First-principles data

According to r2SCAN meta-GGA, neutral Va_Cd in Cd3ZnO4 in Pmn21 (Cd-rich regime) has an E_form of 5.24 eV.

According to r2SCAN+rVV10, neutral Va_Cd in HgCd2Te2Se in I-4m2 (Cd-rich regime) has an E_form of 2.46 eV.

According to r2SCAN meta-GGA, neutral Va_O in Sr7CaMn4Fe4O24 in R3m (O-rich regime) has an E_form of 1.01 eV.

At the r2SCAN meta-GGA level, a neutral N vacancy in Zn2GeON2 in P63mc (N-rich) shows an E_form of 3.08 eV.

According to r2SCAN meta-GGA, neutral Va_O in Ca2Ti3O8 in C2/m (O-rich regime) has an E_form of 6.00 eV.

According to r2SCAN meta-GGA, neutral Va_N in Ti4SnN3 in P63/mmc (N-rich regime) has an E_form of 3.16 eV.

According to r2SCAN meta-GGA, neutral Va_C in V4AlC3 MAX phase in P63/mmc (C-rich regime) has an E_form of 0.33 eV.

According to r2SCAN+rVV10, neutral Va_Mg in MgHgSe2 in Pmn21 (Mg-rich regime) has an E_form of 4.82 eV.

According to r2SCAN+rVV10, a neutral Te vacancy in MgZn3Te4 in P-4m2 (Te-rich) has an E_form of 3.53 eV.

At the GGA-PBEsol level, neutral Va_Sc in Sc6TcPd5 in Cmmm (Sc-rich regime) shows an E_form of 2.85 eV.

According to r2SCAN meta-GGA, a neutral N vacancy in Pr3AlN in Pm-3m (N-rich) has an E_form of 3.87 eV.

At the r2SCAN+rVV10 level, neutral Va_Te in LiSbTe2 in R-3m (Te-rich regime) shows an E_form of 1.78 eV.

At the r2SCAN meta-GGA level, a neutral Hf vacancy in Hf2TiO6 in P42/mnm (Hf-rich) shows an E_form of 15.69 eV.

At the r2SCAN meta-GGA level, neutral Va_Ta in α-BiTaO4 (Ta-rich regime) shows an E_form of 15.32 eV.

According to r2SCAN+U, a neutral O vacancy in AgMn6(P3O10)(P2O7)2 in P21/m (O-rich) has an E_form of 4.05 eV.

At the r2SCAN meta-GGA level, neutral Va_Ni in L21 Ni2ZrAl (Ni-rich regime) shows an E_form of 0.69 eV.

According to r2SCAN meta-GGA, neutral Va_Sc in ScCrO3 in R-3 (Sc-rich regime) has an E_form of 9.84 eV.

At the r2SCAN meta-GGA level, neutral Va_Zn in UPt2Zn4 in P42/mnm (Zn-rich regime) shows an E_form of 1.23 eV.

At the r2SCAN meta-GGA level, a neutral O vacancy in hexagonal ZrO in P-62m (O-rich) shows an E_form of 5.80 eV.

At the r2SCAN meta-GGA level, neutral Va_In in TmPd15In4 in P4/mmm (In-rich regime) shows an E_form of 3.45 eV.

According to r2SCAN meta-GGA, neutral Va_O in beta-BiNbO4 (O-rich regime) has an E_form of 4.09 eV.

According to r2SCAN+rVV10, neutral Va_I in Tl4SnI6 in Pbam (I-rich regime) has an E_form of 2.39 eV.

According to r2SCAN+U, neutral Va_O in Li2Cr3SbO8 in P63mc (O-rich regime) has an E_form of 4.64 eV.

At the r2SCAN meta-GGA level, neutral Va_Bi in Na3Au2Bi3 in Cmcm (Bi-rich regime) shows an E_form of 0.70 eV.